When a carbon interstitial defect adjacent to a substitutional carbon impurity in c-Si (charge 0, spin 1, about D2d symmetry, nucleus: Si with 4 Si at 2.34 to 2.36 Å, 3.95 Å from the atom with the most spin, mean of 4 alike) is calculated with PBEsol on HSE06 geometries, the Voronoi atomic spin population ρ is 0.002 electrons.